Simulation summary

| compound | theory | energy from the start [eV] |
|---|---|---|
| Si: silicon with 1 Cu, 1 Si and 2 H added, in charge state +1, structure 19c7e7 | PBEsol | -1.63 |